DFT results

Formula, Space group, System, Method, Remark, E_f [eV]
trigonal In4N2PAs, P3m1, "neutral N_P, 32-atom cell, from the pure elements", LDA, -, -0.10
tetragonal intermetallic SrRhGa3, I4mm, "neutral v_Rh, 25-atom cell, from the pure elements", SevenNet-0 (machine-learned potential), -, 1.50
cubic intermetallic Mo6PtGa, Pm-3, "neutral v_Ga, 32-atom cell, from the pure elements", HSE, doubtful: it includes the strain energy of another functional's geometry, 4.29
ZrTi4Se10, P-3m1, "neutral Se interstitial, 45-atom cell, from the pure elements", LDA, doubtful: it includes the strain energy of another functional's geometry, 1.07
CaLa2SnN, P4/mmm, "neutral Sn vacancy, 30-atom cell, from the pure elements", HSE, doubtful: it includes the strain energy of another functional's geometry, 4.27
rhombohedral Mo2S2SeTe, R3m, "neutral Te_Se, 24-atom cell, from the pure elements", r²SCAN+rVV10, -, 0.74
trigonal cadmium mercury zinc sulfide (Cd4HgZnS6), P3m1, "neutral v_Cd (site 4 of 4), 36-atom cell, from the pure elements", HSE, doubtful: it includes the strain energy of another functional's geometry, 4.97
GaAl5P6, R3, "neutral Ga vacancy, 48-atom cell, from the pure elements", LDA, doubtful: it includes the strain energy of another functional's geometry, 4.98
trigonal hafnium zirconium nitride (HfZr3N2), P-3m1, "neutral v_Hf, 36-atom cell, from the pure elements", GGA-PBEsol, -, 3.71
monoclinic GaAl4B3N8, Cm, "neutral v_N (site 3 of 8), 32-atom cell, from the pure elements", r²SCAN, -, 5.11
tetragonal palladium copper antimonide (Pd12CuSb3), P4/mmm, "neutral Cu_Sb (site 1 of 2), 32-atom cell, from the pure elements", GGA-PBEsol, -, 1.59
MoIr7, Fm-3m, "neutral Mo-on-Ir antisite (next to 12 Ir), 32-atom cell, Ir-rich", r²SCAN, doubtful, 0.00
orthorhombic intermetallic Ta13Nb3, Amm2, "neutral v_Ta (site 3 of 7), 32-atom cell, Ta-rich", GGA-PBEsol, -, 3.00
GaAl6P4As3, R3m, "neutral Ga-on-P antisite (site 4 of 4), 42-atom cell, from the pure elements", LDA, doubtful: it includes the strain energy of another functional's geometry, 3.37
hexagonal zirconium sulfide (Zr2S), P6_3/mmc, "neutral v_S, 24-atom cell, S-rich", GGA-PBEsol, -, 4.42
RhPtNiAl3, P4mm, "neutral N interstitial, 24-atom cell, from the pure elements", MACE-MPA-0 (machine-learned potential), doubtful, 0.68
tetragonal calcium platinum aluminum silicide (CaPt2AlSi), P4/nmm, "neutral C_i, 30-atom cell, from the pure elements", r²SCAN, -, 1.86
cubic intermetallic WCr4Al, F-43m, "neutral He_i, 24-atom cell, from the pure elements", AM05, doubtful: it includes the strain energy of another functional's geometry, 4.83
orthorhombic intermetallic La5Ru2Sn, Fmmm, "neutral O_i, 32-atom cell, from the pure elements", r²SCAN, doubtful: it includes the strain energy of another functional's geometry, -5.60
tetragonal intermetallic Mg3Zr, P4/mmm, "neutral v_Zr, 48-atom cell, Zr-rich", LDA, doubtful: it includes the strain energy of another functional's geometry, 2.00
tetragonal intermetallic La2Cu4AlSn3, P-4m2, "neutral v_Cu (site 2 of 3), 30-atom cell, from the pure elements", r²SCAN, -, 0.70
orthorhombic tantalum titanium carbide (TaTi3C4), Cmmm, "neutral C_i, 32-atom cell, from the pure elements", rMS-RPBEl, doubtful: it includes the strain energy of another functional's geometry, 4.45
monoclinic Ge5Si3, Pm, "neutral Si_Ge (site 5 of 5), 32-atom cell, Ge-rich", MACE-MPA-0 (machine-learned potential), -, -0.10
monoclinic In7As2Sb5, C2/m, "neutral v_Sb (site 2 of 3), 42-atom cell, from the pure elements", HSE, doubtful: it includes the strain energy of another functional's geometry, 0.07